{"formula": "amorphous 2:1:3 indium-gallium-zinc oxide", "case": "O atom (bonded to 1 In and 3 Zn; 3.44 Å from the defect) at an O vacancy (charge 0; the missing O was bonded to 3 In and 1 Zn; nearest metals In at 1.9 Å, Zn at 2.3 Å, In at 2.4 Å, In at 2.5 Å and Zn at 2.8 Å)", "xc": "r²SCAN", "remark": "such values missed their lab check; a learned potential made the glass; it may ionize in a larger cell", "electric quadrupole coupling constant C_Q of the O-17 nucleus [MHz]": 2.62, "asymmetry parameter η of the electric field gradient tensor": 0.64}
{"formula": "amorphous In-Zn-O with In:Zn = 2:1", "case": "O atom (bonded to 4 In at 2.14 to 2.26 Å), defect-free, quenched sample 8", "xc": "LAK on r2SCAN geometries", "remark": "such values missed their lab check; a learned potential made the glass", "electric quadrupole coupling constant C_Q of the O-17 nucleus [MHz]": 1.55}
{"formula": "amorphous 2:3:1 indium-gallium-zinc oxide", "case": "O atom (bonded to 1 In and 2 Ga; 3.83 Å from the defect) (the lower in coupling of 2 such) at interstitial H (charge +1; as a hydroxyl; nearest metals Ga at 2.5 Å, In at 2.6 Å, In at 2.6 Å, In at 2.8 Å and Zn at 3.2 Å)", "xc": "HSE06 on r2SCAN geometries", "remark": "such values missed their lab check; a learned potential made the glass; includes a lasting rearrangement of the glass", "electric quadrupole coupling constant C_Q of the O-17 nucleus [MHz]": 4.78}
{"formula": "amorphous 1:4:1 indium-gallium-zinc oxide", "case": "O atom (bonded to 3 Ga; 3.06 Å from the defect) at an O vacancy (charge 0; the missing O was bonded to 3 In and 1 Ga; nearest metals Ga at 1.6 Å, In at 1.8 Å, In at 2.6 Å, In at 2.7 Å and Ga at 3.2 Å)", "xc": "HSE06 on r2SCAN geometries", "remark": "such values missed their lab check; a learned potential made the glass", "electric quadrupole coupling constant C_Q of the O-17 nucleus [MHz]": 5.08}
{"formula": "amorphous Ga-Zn-O with Ga:Zn = 1:2", "case": "O atom (bonded to 1 Ga and 2 Zn; 3.36 Å from the defect) at an O vacancy with one H 3.9 Å away (charge -1; as H on metal; the missing O was bonded to 4 Zn; the metals nearest to the vacant site are Zn at 1.6 Å, Zn at 1.8 Å, Zn at 1.9 Å, Zn at 2.1 Å and Zn at 2.9 Å)", "xc": "HSE06 on r2SCAN geometries", "remark": "such values missed their lab check; a learned potential made the glass; it may ionize in a larger cell; metals trap two of the electrons, and in HSE06 such forms are almost never as stable as charge +1", "electric quadrupole coupling constant C_Q of the O-17 nucleus [MHz]": 4.72}
{"formula": "amorphous In-Zn-O with In:Zn = 1:1", "case": "O atom (bonded to 1 In and 2 Zn; 1.91 Å from the defect) at interstitial H (charge -1; as a hydroxyl; nearest metals Zn at 2.5 Å, Zn at 2.5 Å, In at 2.6 Å, In at 2.9 Å and In at 3.1 Å)", "xc": "LAK on r2SCAN geometries", "remark": "such values missed their lab check; a learned potential made the glass; it may ionize in a larger cell; metals trap two of the electrons, and in HSE06 such forms are almost never as stable as charge +1; includes a lasting rearrangement of the glass", "electric quadrupole coupling constant C_Q of the O-17 nucleus [MHz]": 3.15}
{"formula": "amorphous In-Ga-Zn oxide (In:Ga:Zn = 3:1:1)", "case": "O atom (neighbours Zn at 1.90 Å (which has 4 O), In at 2.09 Å (3 O), In at 2.19 Å (6 O); 3.41 Å from the defect) at an O vacancy with one H 3.6 Å away (charge -1; as H on metal; the missing O was bonded to 3 In; the metals nearest to the vacant site are Ga at 1.7 Å, In at 1.7 Å, In at 2.3 Å, In at 3.1 Å and In at 3.1 Å)", "xc": "LAK on r2SCAN geometries", "remark": "such values missed their lab check; a learned potential made the glass; it may ionize in a larger cell; metals trap two of the electrons, and in HSE06 such forms are almost never as stable as charge +1", "electric quadrupole coupling constant C_Q of the O-17 nucleus [MHz]": 4.68, "asymmetry parameter η of the electric field gradient tensor": 0.74}
{"formula": "amorphous 1:3:6 indium-gallium-zinc oxide", "case": "O atom (bonded to 1 In, 1 Ga and 1 Zn; 3.98 Å from the defect) at an O vacancy with one H 2.3 Å away (charge -1; as H on metal; the missing O was bonded to 1 Ga and 3 Zn; the metals nearest to the vacant site are Ga at 1.5 Å, Zn at 1.7 Å, Zn at 1.7 Å, Zn at 2.6 Å and In at 3.4 Å)", "xc": "HSE06 on r2SCAN geometries", "remark": "such values missed their lab check; a learned potential made the glass; metals trap two of the electrons, and in HSE06 such forms are almost never as stable as charge +1", "electric quadrupole coupling constant C_Q of the O-17 nucleus [MHz]": 3.95}